Compound	System	Functional	Remark	Result
free-standing Hf0.5Zr0.5O2 slab (parent phase: polar orthorhombic Pca21, orientation: (001), cation layers: 2)	polar axis c, Hf and Zr in alternate planes, 1×2 cell, with 1 × (O²⁻ added on the positive face and O²⁻ taken off on the negative face) per 53 Å² cell, faces named by its polarization as cut	r2SCAN+rVV10	not checked against measurements; the film left that phase as it relaxed, and what it became depends on the search	average Bader charge on the cations of cation plane 1, counting from the surface with positive polarization charge 2.58 e; average Bader charge on the cations of cation plane 2, counting from the surface with positive polarization charge 2.58 e
free-standing cubic (P-43m) ZrO2(111) slab with 5 cation layers	at +1.5% biaxial strain, bare, held to its symmetry	r2SCAN+rVV10	not checked against measurements; keeps its phase only while its symmetry is held	cation Bader charge averaged over cation layer 1 (layer 1 at the face with the higher vacuum level) 2.67 e; cation Bader charge averaged over cation layer 2 (layer 1 at the face with the higher vacuum level) 2.70 e; cation Bader charge averaged over cation layer 3 (layer 1 at the face with the higher vacuum level) 2.70 e; cation Bader charge averaged over cation layer 4 (layer 1 at the face with the higher vacuum level) 2.70 e; cation Bader charge averaged over cation layer 5 (layer 1 at the face with the higher vacuum level) 2.67 e
freestanding HfO2 membrane with (010) faces and 4 cation layers, derived from the monoclinic P21/c polymorph	uncovered surfaces	r2SCAN+rVV10	not checked against measurements; it may have no barrier to the lower form; only metastable	layer-averaged cation Bader charge (cation layer 1 from the surface, mean of top and bottom) 2.58 e; layer-averaged cation Bader charge (cation layer 2 from the surface, mean of top and bottom) 2.65 e